First-principles data

[PBEsol] SiO₂(101) (α-cristobalite, 4.9 single silanols/nm²), band of the torsion of OH bonded to Si (2 modes per cell) at the reacting site before the step O-HfCl3* + glycol → O-HfCl2(OCH2CH2OH)* + HCl (earlier: HfCl4 binds at O-H and loses Cl as HCl), simulation cell of 1.6 nm² (remark: not checked against measurements; less sure, as it couples to atoms that were held): integrated IR absorption intensity per cell, polarised along the surface normal = 18 km/mol